VSi (space group #198) by HSE06 (remark: doubtful: it includes the strain energy of another functional's geometry) -> ΔH_f -0.52 eV per atom
Ca2ZrSnO6 (space group #25) by SevenNet-l3i5 (machine-learned potential) -> ΔH_f -2.61 eV per atom
high-temperature cubic Ni3Sn by r²SCAN -> ΔH_f -0.07 eV per atom [measured: Ni3Sn (LT, P63/mmc): formation enthalpy -99.6 kJ/mol (298 K, nominal composition Ni0.74Sn0.26, tin solution calorimetry)]
NaCuI6 (space group #2) by PBEsol -> ΔH_f -0.54 eV per atom
Sr2HfBiO6 (space group #14) by MACE-MPA-0 (machine-learned potential) -> ΔH_f -2.75 eV per atom
Ga5N2P2Sb (space group #119) by PBEsol -> ΔH_f -0.13 eV per atom
ScTiPbN (space group #164) by HSE06 -> ΔH_f -1.13 eV per atom
Ti2Mo2C3 (space group #166) by PET-OMat-S (machine-learned potential) -> ΔH_f -0.34 eV per atom
Zn2Ga3AlIn2 (space group Immm) by HSE06 -> ΔH_f 0.10 eV per atom
Ni3Ga (space group #139) by WC (remark: doubtful: it includes the strain energy of another functional's geometry) -> ΔH_f -0.30 eV per atom
CrIr2 (space group C2/m) by MACE-MPA-0 (machine-learned potential) -> ΔH_f -0.19 eV per atom
Ti5Hf (space group #38) by r²SCAN -> ΔH_f 0.02 eV per atom
LaCr4Se8 (space group #166), spins ferromagnetic by LAK (remark: doubtful: it includes the strain energy of another functional's geometry) -> ΔH_f -0.98 eV per atom
Ir5Al7 (space group #156) by mBEEF (remark: doubtful: it includes the strain energy of another functional's geometry) -> ΔH_f -0.45 eV per atom
LaInSe2 (space group #160) by vdW-DF (remark: doubtful: it includes the strain energy of another functional's geometry) -> ΔH_f -1.48 eV per atom
Ca4Cu8SiGeAs6 (space group #121) by OFR2 (remark: doubtful: it includes the strain energy of another functional's geometry) -> ΔH_f -0.52 eV per atom